We ran r2SCAN on A-site-ordered perovskite YCu3Mn4O12 in Im-3 and found that its mass density is 6.07 g cm⁻³, its energy above the convex hull of competing phases is 5 meV atom⁻¹, its cohesion energy is 5.06 eV/atom and its electronic DOS g(E_F) is 0.20 per eV per atom.

We ran r2SCAN+rVV10 on HP-LaPtSn and found that its mass density is 10.63 g cm⁻³, its energy above the convex hull of competing phases is -77 meV atom⁻¹, its cohesion energy is 5.78 eV/atom and its electronic DOS g(E_F) is 0.26 per eV per atom.